| Formula | Space group | Method | Energy of mixing from Rb2PdSSe and K2PdSSe in the Cm structure [meV/atom] |
|---|---|---|---|
| K$_{7}$RbPd$_{4}$S$_{4}$Se$_{4}$ | P1, No. 1 | r2SCAN meta-GGA | 1.628 |